DFT results

When the Mössbauer signal from 121Sb nuclei in Zr₃TiSb₂ (Immm) is calculated with r²SCAN, the chemical isomer shift of antimony with respect to InSb is 2.42 mm/s, the antimony nuclear quadrupole coupling e²Qq is -0.36 mm/s, the electric field gradient Vzz at Sb is 0.81 ×10²¹ V/m² and the ηQ(Sb) is 0.27.
When LaNiOs (Imma) is calculated with r²SCAN, the enthalpy of formation is -0.20 eV atom⁻¹.
When BaCu₂BSe₄ (I4̄2m) is calculated with r²SCAN, the electron occupation of the 5p subshell per barium atom is 6.0, the Ba 5p-band center vs. EF (occupied states) is -12.35 eV, the electron occupation of the 3d subshell per copper atom is 9.7, the Cu 3d-band center vs. EF (occupied states) is -2.08 eV, the electron occupation of the 2p subshell per boron atom is 2.3 and the electron occupation of the 4p subshell per selenium atom is 4.7.
When ZnIn₂Po₄ (I4̄) is calculated with r2SCAN+rVV10, the effective hole mass parallel to the ab plane is 0.35 m_0 and the mh* (∥ c) is 0.46 m_0.
When LiNbO3-type lithium osmate is calculated with r²SCAN, the separation of the two highest valence bands in the VBM spin channel is 0.19 eV.
When CsK2CoO2 (I4/mmm) is calculated with r²SCAN, the mean Bader effective charge QB of Cs is 0.72 e, the mean Bader effective charge QB of K is 0.80 e, the mean Bader effective charge QB of Co is 0.33 e and the mean Bader effective charge QB of O is -1.32 e.
When Ba₅Ga₂N₄ (Cmce) is calculated with r2SCAN+rVV10, the modulus of rigidity is 19.1 GPa, the modulus of elasticity is 50.0 GPa, the lateral contraction ratio ν is 0.31, the ρ is 5.43 g/cc, the incompressibility K is 42.3 GPa and the universal anisotropy factor AU is 0.41.
We ran r2SCAN+rVV10 on Rb4YbI6 (R-3c) and found that its E above hull is 0.0 meV per atom, its E_coh per atom is 3.03 eV atom⁻¹, its ρ is 4.32 g/cc and its spin-orbit-corrected formation energy per atom is -1.708 eV atom⁻¹.
When La2CuAu3Ge4 (P-4m2) is calculated with r²SCAN, the real permittivity ε′ at 633 nm is 0.97 and the ε″(633 nm) is 20.
We ran r2SCAN+U on MgUF5 (C2/c) and found that its electron DOS effective mass is 0.35 m_0, its electron effective density of states (Nc) at 300 K is 5.1e+18 cm^-3, its energy distance to the next-lowest conduction band with the same spin orientation is 0.54 eV, its absolute energy difference between the majority- and minority-spin conduction band edges is 0.14 eV, its hole effective mass mh* is 44 m_0 and its valence-band density-of-states effective mass is 16 m_0.
We ran r²SCAN on Ce3Pb5Sn2 (Cmmm) and found that its net magnetization is 0.12 μ_B/atom.
We ran r²SCAN on Sr4In2N (I41/amd) and found that its real permittivity ε′ at 633 nm is 2.5 and its ε″(633 nm) is 17.